Calculations on the three-step Ru(butadiene)(ethylbenzene)/O2/NH3 thermal ALD process for Ru on Ru(0001) (doses: 10 Pa for 2 s then 100 Pa for 10 s then 100 Pa for 10 s, with 5 s purges, PhEt: ethylbenzene) with a mean-field microkinetic model on RPBE//rev-vdW-DF2 (worse than guessing on published processes) (remark: this model missed its lab check; the precursor already loosens a ligand as it lands; the model has no sink for the precursor's carbon, so any that stays limits growth; self-limited growth) yield a net growth per cycle (GPC) of Ru at 200 °C of 0.69 atoms/nm², a net growth per cycle (GPC) of Ru at 300 °C of 1.4 atoms/nm² and a net growth per cycle (GPC) of Ru at 400 °C of 1.2 atoms/nm².